DFT results

Compound, Space group, Method, Total magnetic moment per atom [μB/atom]
LaOs2, P63/mmc, HSE06+D3, 0.1
NaCeP2Se6, P21/c, BLYP, 0.1